{"formula": "wurtzite GaN", "sg": "P63mc", "case": "Al on Ga's site next to interstitial H, charge -1, Cs symmetry", "xc": "RPBE at r2SCAN's lattice", "length of the defect's Al-H bond [Å]": 1.768}